DFT results

Q: What does r2SCAN+rVV10 give for the reaction Si-O + HCl → Si-Cl + H-O of one molecule with one Si-O bond in densified glassy SiO₂ (post-reaction structure for a 1.62 Å scissile bond chosen as representative, where the attacked silicon had 4 O ligands and the leaving oxygen bound 2 Si at 139° to the bond) (remark: the glass is a bond-switching model; the attacked bond doesn't fully break)?
A: The internuclear distance r between the attacked silicon and the leaving oxygen is 1.80 Å, the Si–Cl_mol distance at the attacked Si is 2.19 Å, the r(Cl_mol···H_transferred) is 2.58 Å and the distance between the leaving-group oxygen and the transferring hydrogen is 1.01 Å.

Q: What does r2SCAN+rVV10 give for the reaction Si-O + HF → Si-F + H-O of one molecule with one Si-O bond in amorphous CaMgSi2O6 (at one 1.6 Å bond picked as typical, with the attacked Si bonded to 4 O, and the leaving O to 1 Si, 1 Mg and 1 Ca at angles of 118° and 144° to the bond, in the product) (remark: a learned potential made the glass; other bonds change too; the molecule splits at another bond first)?
A: The internuclear distance r between the attacked silicon and the leaving oxygen is 3.18 Å, the Si–F_mol distance at the attacked Si is 1.64 Å, the r(F_mol···H_transferred) is 1.64 Å and the distance between the leaving-group oxygen and the transferring hydrogen is 0.96 Å.